{"formula": "α-cristobalite SiO₂(101) with 4.9 Q3 silanols (single Si-OH) per nm²", "case": "reaction O-HfCl3* + H2 → O-HfHCl2* + HCl (co-reactant's ligand exchange; following O-H* + HfCl4 → O-HfCl3* + HCl; the grafted Hf is bonded to one O and one OH of the surface), cell cross-section 1.63 nm² parallel to the surface", "xc": "rev-vdW-DF2//r²SCAN+rVV10", "remark": "not checked against measurements", "adsorption energy before reaction (negative if bound) [eV]": -0.08, "reaction energy (from the separated reactants to the separated products) [eV]": 1.89, "reaction energy (from the separated reactants to the adsorbed products, before desorption) [eV]": 1.49, "desorption energy of the gaseous product [eV]": 0.41}
{"formula": "otherwise Cl-covered Si(001)-2×1", "case": "reaction SiH3CH3(g) → SiH2CH3* + H* (dissociative adsorption) at the two atoms of one dimer (bare Si and bare Si), 2.36 nm² cell", "xc": "HSE06-D3(BJ)//r²SCAN+rVV10 with a ωB97M-V cluster correction", "remark": "not checked against measurements", "adsorption energy before reaction (negative if bound) [eV]": -0.85, "reaction energy (from the separated reactants to the product) [eV]": -2.55}